Simulation summary

initially bare GaAs(110), after adsorbing 11.8 H per nm², removal of one surface atom as GaH2(g), 1.35 nm² cell / HSE06//r²SCAN+rVV10 (remark: not checked against measurements; a rebuilt layer, which a real surface needn't reach; an upper bound) / removal energy at the easiest site found, with any ligands taken from the surface: 3.69 eV
Cl-terminated Ge(111) (one Cl per top Ge atom) with 6.4 Cl per nm² additionally adsorbed, removal of one surface atom as GeCl2(g), 1.25 nm² cell / rev-vdW-DF2//r²SCAN+rVV10 (remark: not checked against measurements; a rebuilt layer, which a real surface needn't reach; an upper bound) / removal energy at the easiest site found, with any ligands taken from the surface: 0.62 eV
initially bare cubic TaN(100), after adsorbing 7.8 O per nm², removal of one surface atom as TaO2(g), 0.77 nm² cell / rev-vdW-DF2//r²SCAN+rVV10 (remark: not checked against measurements; a rebuilt layer, which a real surface needn't reach; an upper bound; r2SCAN+rVV10's magnetism here may be an artefact; the starting surface has a lower form) / removal energy at the easiest site found, with any ligands taken from the surface: 8.15 eV
HCl/Cu$_{2}$O(111) (4.8 molecules nm⁻² adsorbed on the clean surface), removal of one surface atom as CuCl(g), 1.24 nm² cell / HSE06//r²SCAN+rVV10 (remark: not checked against measurements; a rebuilt layer, which a real surface needn't reach; an upper bound) / removal energy at the easiest site found, with any ligands taken from the surface: 2.32 eV
HBr-adsorbed β-Si$_{3}$N$_{4}$(10-10) (6.8 molecules/nm², initially bare), removal of one surface atom as SiBr4(g), 1.32 nm² cell / rev-vdW-DF2//r²SCAN+rVV10 (remark: not checked against measurements; a rebuilt layer, which a real surface needn't reach; an upper bound) / removal energy at the easiest site found, with any ligands taken from the surface: 1.91 eV
SrTiO$_{3}$(001) (tetragonal, TiO$_{2}$-terminated), bare before adsorption of 5.0 HF per nm², removal of one surface atom as TiF4(g), 1.21 nm² cell / rev-vdW-DF2//r²SCAN+rVV10 (remark: not checked against measurements; a rebuilt layer, which a real surface needn't reach; an upper bound) / removal energy at the easiest site found, with any ligands taken from the surface: 5.28 eV
bare W(110) following iodine adsorption, 7.1 × 10¹⁴ cm⁻² I added, removal of one surface atom as WI(g), 0.85 nm² cell / r²SCAN+rVV10 (remark: not checked against measurements; an upper bound) / removal energy at the easiest site found, with any ligands taken from the surface: 9.56 eV
rearranged OH-terminated amorphous Al$_{2}$O$_{3}$ after adsorption of 1.8 HF/nm², removal of one surface atom as H2O(g), 1.11 nm² cell / r²SCAN+rVV10 (remark: not checked against measurements; a rebuilt layer, which a real surface needn't reach; an upper bound; one patch of a glass that a learned potential made) / removal energy at the easiest site found, with any ligands taken from the surface: 1.20 eV
initially clean bixbyite Y$_{2}$O$_{3}$(111) after adsorption of 3.1 HBr/nm², removal of one surface atom as YBr3(g), 1.94 nm² cell / rev-vdW-DF2//r²SCAN+rVV10 (remark: not checked against measurements; a rebuilt layer, which a real surface needn't reach; an upper bound) / removal energy at the easiest site found, with any ligands taken from the surface: 7.15 eV
initially bare HfN(100), after adsorbing 9.8 F per nm², removal of one surface atom as HfF4(g), 0.81 nm² cell / RPBE//r²SCAN+rVV10 (remark: not checked against measurements; a rebuilt layer, which a real surface needn't reach; an upper bound; r2SCAN+rVV10's magnetism here may be an artefact) / removal energy at the easiest site found, with any ligands taken from the surface: 2.25 eV
ZrN(100) surface carrying 7.2 adsorbed oxygen atoms per nm², with no adsorbates beforehand, removal of one surface atom as Zr(g), 0.84 nm² cell / RPBE//r²SCAN+rVV10 (remark: not checked against measurements; a rebuilt layer, which a real surface needn't reach; an upper bound; the slab may be too thin) / removal energy at the easiest site found, with any ligands taken from the surface: 9.28 eV
initially clean monoclinic WO$_{3}$(001) with 2.8 HBr per nm² adsorbed, removal of one surface atom as WO2Br2(g), 1.08 nm² cell / HSE06//r²SCAN+rVV10 (remark: not checked against measurements; an upper bound) / removal energy at the easiest site found, with any ligands taken from the surface: 2.53 eV
bare Ir(100) following nitrogen adsorption, 0.9 × 10¹⁴ cm⁻² N added, removal of one surface atom as Ir(g), 1.18 nm² cell / r²SCAN+rVV10 (remark: not checked against measurements; an upper bound) / removal energy at the easiest site found, with any ligands taken from the surface: 7.95 eV
bare Rh(111) following oxygen adsorption, 4.0 × 10¹⁴ cm⁻² O added, removal of one surface atom as RhO2(g), 0.75 nm² cell / RPBE//r²SCAN+rVV10 (remark: not checked against measurements; an upper bound; its electronic state is in doubt; r2SCAN+rVV10's magnetism here may be an artefact) / removal energy at the easiest site found, with any ligands taken from the surface: 5.39 eV
AlN (0001) slab carrying 0.75 F per top Al plus 1.0 adsorbed HF per nm², removal of one surface atom as AlF3(g), 1.00 nm² cell / rev-vdW-DF2//r²SCAN+rVV10 (remark: not checked against measurements; a rebuilt layer, which a real surface needn't reach; an upper bound; the polar slab has an unscreened field) / removal energy at the easiest site found, with any ligands taken from the surface: 5.73 eV
initially bare Si(111), with adatoms and rest atoms (2×2), after adsorbing 2.6 F per nm², removal of one surface atom as SiF(g), 1.53 nm² cell / HSE06//r²SCAN+rVV10 (remark: not checked against measurements; a rebuilt layer, which a real surface needn't reach; an upper bound) / removal energy at the easiest site found, with any ligands taken from the surface: 4.61 eV
HCl-covered 4H-SiC(11-20) (14.9 HCl per nm², starting from the bare surface), removal of one surface atom as CCl4(g), 1.07 nm² cell / RPBE//r²SCAN+rVV10 (remark: not checked against measurements; a rebuilt layer, which a real surface needn't reach; an upper bound) / removal energy at the easiest site found, with any ligands taken from the surface: 5.58 eV
bare Ag(111) following hydrogen adsorption, 6.9 × 10¹⁴ cm⁻² H added, removal of one surface atom as Ag(g), 0.86 nm² cell / rev-vdW-DF2//r²SCAN+rVV10 (remark: not checked against measurements; an upper bound) / removal energy at the easiest site found, with any ligands taken from the surface: 3.44 eV
initially bare Si0.5Ge0.5(100), with buckled dimers (p(2×2)), after adsorbing 9.8 Cl per nm², removal of one surface atom as GeCl4(g), 1.23 nm² cell / r²SCAN+rVV10 (remark: not checked against measurements; a rebuilt layer, which a real surface needn't reach; an upper bound; one random arrangement of the alloy) / removal energy at the easiest site found, with any ligands taken from the surface: 3.18 eV
initially clean monoclinic HfO$_{2}$(-111) with 5.3 HCl per nm² adsorbed, removal of one surface atom as HfCl4(g), 1.31 nm² cell / r²SCAN+rVV10 (remark: not checked against measurements; a rebuilt layer, which a real surface needn't reach; an upper bound) / removal energy at the easiest site found, with any ligands taken from the surface: 6.97 eV
GaN(10-10) with one OH on each top Ga and one H on each top N, after adsorption of 1.0 HCl per nm², removal of one surface atom as NH3(g), 0.99 nm² cell / r²SCAN+rVV10 (remark: not checked against measurements; a rebuilt layer, which a real surface needn't reach; an upper bound) / removal energy at the easiest site found, with any ligands taken from the surface: 0.53 eV
surface obtained from bare a-InGaZnO$_{4}$ by exchanging 7.7 O per nm² for 2 Cl apiece, removal of one surface atom as ZnCl2(g), 1.16 nm² cell / RPBE//r²SCAN+rVV10 (remark: not checked against measurements; a rebuilt layer, which a real surface needn't reach; an upper bound; one patch of a glass that a learned potential made) / removal energy at the easiest site found, with any ligands taken from the surface: 0.97 eV
bare Ru(10-10) following iodine adsorption, 4.4 × 10¹⁴ cm⁻² I added, removal of one surface atom as Ru(g), 0.92 nm² cell / rev-vdW-DF2//r²SCAN+rVV10 (remark: not checked against measurements; an upper bound; r2SCAN+rVV10's magnetism here may be an artefact) / removal energy at the easiest site found, with any ligands taken from the surface: 8.33 eV
InP(110) surface carrying 5.4 adsorbed iodine atoms per nm², with no adsorbates beforehand, removal of one surface atom as InI(g), 1.47 nm² cell / HSE06//r²SCAN+rVV10 (remark: not checked against measurements; a rebuilt layer, which a real surface needn't reach; an upper bound) / removal energy at the easiest site found, with any ligands taken from the surface: 2.12 eV
initially bare Au(100), after adsorbing 5.9 F per nm², removal of one surface atom as AuF3(g), 1.34 nm² cell / r²SCAN+rVV10 (remark: not checked against measurements; an upper bound) / removal energy at the easiest site found, with any ligands taken from the surface: 4.37 eV
originally adsorbate-free diamond(100) with rows of non-buckled dimers in 2×1 order, with 7.9 Cl nm⁻² added by adsorption, removal of one surface atom as CCl4(g), 1.01 nm² cell / rev-vdW-DF2//r²SCAN+rVV10 (remark: not checked against measurements; an upper bound; r2SCAN+rVV10's magnetism here may be an artefact) / removal energy at the easiest site found, with any ligands taken from the surface: 9.98 eV
rearranged form of bare C54-TiSi2(001), after adsorbing 0.6 O per nm², removal of one surface atom as SiO(g), 1.57 nm² cell / RPBE//r²SCAN+rVV10 (remark: not checked against measurements; a rebuilt layer, which a real surface needn't reach; an upper bound) / removal energy at the easiest site found, with any ligands taken from the surface: 3.09 eV
1.9 HF/nm² adsorbed on hydroxylated monoclinic ZrO$_{2}$(001) with an initial bridging-OH coverage of 7.5 nm⁻², removal of one surface atom as H2O(g), 1.07 nm² cell / r²SCAN+rVV10 (remark: not checked against measurements; an upper bound) / removal energy at the easiest site found, with any ligands taken from the surface: 1.31 eV
OH-terminated MgO(111) (initial bridging hydroxyl density 13.1 nm⁻²) with 9.8 OH/nm² exchanged for Cl, removal of one surface atom as MgCl2(g), 0.92 nm² cell / HSE06//r²SCAN+rVV10 (remark: not checked against measurements; a rebuilt layer, which a real surface needn't reach; an upper bound) / removal energy at the easiest site found, with any ligands taken from the surface: 2.71 eV
rearranged fluorinated h-La$_{2}$O$_{3}$(0001) (with F) plus 0.8 nm⁻² of adsorbed HF, removal of one surface atom as LaF3(g), 1.20 nm² cell / r²SCAN+rVV10 (remark: not checked against measurements; a rebuilt layer, which a real surface needn't reach; an upper bound) / removal energy at the easiest site found, with any ligands taken from the surface: 6.80 eV